Computed values

TaSbO5 (Pmmm); MACE-MPA-0+D3(BJ) (machine-learned potential); shear modulus (Hill average) 69.28 GPa; Young's modulus (Hill average) 184.7 GPa